When a Pd substitutional on Ag in AgAu$_3$Cs$_4$ (Pmm2) (substitution level 1/4) is calculated with DFT (PBEsol) (remark: doubtful: this method may have relaxed the cell to another structure than the given one), the substitutional energy is 0.36 eV.